* Ca₈N₅(110) surface (C2/m): r²SCAN work function 2.03 eV
* Ti₂Sc₂O₇(021) surface (C2/m): r²SCAN surface energy 1.12 J/m2
* Ca3La2Sb3O14 (C2/m): r²SCAN formation energy -2.60 eV/atom
* Zn₂Zr₄O (P4/mmm): r²SCAN logarithmic mean energy of the phonons that couple in r2SCAN 12.8 meV, London penetration depth without defects in r2SCAN 72 nm, coherence length without defects in r2SCAN 749 nm, product of λ and the phonons' mean square energy in r2SCAN 160 meV², depairing current density without defects 2.62 MA/cm²
* zinc-blende GaP (F4̄3m): r²SCAN formation energy -0.53 eV/atom; vs experiment: formation enthalpy -24.9 kcal/mol, or -0.54 eV/atom (sphalerite, 298 K, from cell with black phosphorus, emf)
* SnRh₃B (Pm3̄m): r²SCAN bulk modulus 216 GPa
* Sc3As2Te (I4/mmm), (110) surface: r²SCAN work function 3.57 eV
* ZnSiAsP (I2₁2₁2₁), temperature: 300: HSE06 lattice thermal conductivity in its best direction at 300 K by the Boltzmann equation in HSE06 20.10 W/(m K), mean lattice thermal conductivity with one isotope of each element at 300 K by the Boltzmann equation in HSE06 20.38 W/(m K), share of the heat-carrying phonons' scattering that is by four-phonon collisions at 300 K by the Boltzmann equation in HSE06 6.9 %, free path beyond which half of the heat is carried at 300 K by the Boltzmann equation in HSE06 336.3 nm, lattice thermal conductivity along a at 300 K by the Boltzmann equation in HSE06 20.10 W/(m K), lattice thermal conductivity along b at 300 K by the Boltzmann equation in HSE06 19.93 W/(m K)
* InSiSb (Imm2): r2SCAN+rVV10 bulk modulus 56 GPa
* Al₂GeS (I4̄2d): Boltzmann equation in r2SCAN share of the lattice thermal conductivity that is tunnelling between modes at 300 K by the Boltzmann equation in r2SCAN 1.00 %, ratio of the best direction's lattice thermal conductivity to the worst's at 300 K by the Boltzmann equation in r2SCAN 1.06, lattice thermal conductivity in its worst direction at 300 K by the Boltzmann equation in r2SCAN 16.37 W/(m K), mean width of the phonons, as a share of their frequency, at 300 K by the Boltzmann equation in r2SCAN 0.70 %, mean lattice thermal conductivity at 300 K by the Boltzmann equation in r2SCAN 16.71 W/(m K), mean lattice thermal conductivity in r2SCAN at 300 K in grains of 20 nm 3.66 W/(m K)
* TaCuRb₂Te₄ (Fddd): HSE06 calculated least direct gap 1.87 eV
* Sn₂La₄O (I4/mmm): r²SCAN net magnetic moment 0.22 μB/atom
* CdSbP (C2): r2SCAN+rVV10 lattice thermal conductivity in its best direction at 300 K by the Boltzmann equation in r2SCAN 3.30 W/(m K), share of the lattice thermal conductivity in r2SCAN with dispersion forces at 300 K that is left in grains of 50 nm 50 %
* Pt₂BaO₆ (P3̄1m): r²SCAN volume 15.3 Å³/atom
* Ti₂BaO₅ (C2), gap: HSE06, wavelength: 589, thickness: 500: r2SCAN+rVV10 with independent particles and HSE06's gap, at long wavelengths long-wave refractive index by independent particles 2.16, long-wave birefringence by independent particles 0.016
* MnMg₃Te₄ (P4̄m2): HSE06 calculated band gap 3.34 eV